Computed values

ωB97X-D3(BJ) run on silyl-transfer reaction MoO2I2 + Si2Cl6 → MoO2(SiCl3)I + SiCl3I in the gas phase finished: length of the newly formed Si–I bond in the second product = 2.39 Å, Mayer bond index for the Si-I bond formed in the second product = 1.24, q_Hirshfeld(Si) in product 2 = 0.29 e
ωB97X-D3(BJ) run on the gas-phase protolysis SiBr3I + HI → SiBr2I2 + HBr finished: r_Si–I (new bond in product 1) = 2.39 Å, Mayer bond order of the new Si-I bond in the first product = 1.24, first product's Hirshfeld charge on silicon = 0.20 e, length of the newly formed H–Br bond in the second product = 1.42 Å, Mayer bond index for the H-Br bond formed in the second product = 0.99